[PBEsol] trirutile Ta₂VO₆, Ag dopant on a Ta site (Ag_{Ta}), 1 in 8 (remark: not the ground state): substitutional energy = 4.67 eV